Simulation summary

At the v2-sregTM level, tetragonal AuCuAl2Te4 (I-42m) shows a harmonic average of the effective mass of holes over crystal directions of 0.228 mₑ.

At the TPSS level, Al6BP7 (R3m) shows a calculated direct band gap of 1.213 eV.